| Compound | Space group | Case | Method | Remark | Result |
|---|---|---|---|---|---|
| Au3Pd | Pm-3m | with the lattice vectors of Au3Cu | PBE | - | mean Fermi velocity 9.850 10⁵ m/s |
| TaSi | Pm-3m | - | PBE | doubtful | mean Fermi velocity 4.804 10⁵ m/s |
| B2 ZrZn | - | - | LDA | doubtful | mean Fermi velocity 2.989 10⁵ m/s |
| L12 NaPb3 | - | - | PBE | doubtful | mean Fermi velocity 5.732 10⁵ m/s |
| β-PdCu | - | under biaxial strain of -1.5% in the (110) plane | PBEsol | - | mean Fermi velocity 3.774 10⁵ m/s; Drude plasma energy (mean over directions) 6.106 eV; resistivity times mean free path, ρλ (mean over directions) 8.375 10⁻¹⁶ Ω m²; energy relative to the unstrained cell 6.205 meV/atom; mean in-plane stress, positive in tension -5.328 GPa |
| hcp Re | P63/mmc | - | LDA+SOC | doubtful | mean Fermi velocity 4.991 10⁵ m/s |
| CrB-type calcium monosilicide | - | - | PBEsol | doubtful | mean Fermi velocity 3.464 10⁵ m/s |
| hcp Zn | P63/mmc | at 8 GPa | LDA | doubtful | mean Fermi velocity 14.30 10⁵ m/s |
| hexagonal close-packed zirconium | - | - | PW91 | doubtful | mean Fermi velocity 2.902 10⁵ m/s |
| Pd3Ti | Pm-3m | on the lattice of Pd3Sn | WC | - | mean Fermi velocity 2.277 10⁵ m/s |
| epsilon-titanium(II) hydride | - | - | WC | doubtful | mean Fermi velocity 2.414 10⁵ m/s |
| Lu | P63/mmc | at 2 GPa | PBE | doubtful | mean Fermi velocity 3.055 10⁵ m/s |